{"compound": "N3 Nb1 Ta1 V1", "space_group": "P3", "method": "DFT (PBEsol)", "volume [Å³ per atom]": 11}
{"compound": "GaBP2", "space_group": "R3m", "method": "DFT (PBEsol)", "volume [Å³ per atom]": 16}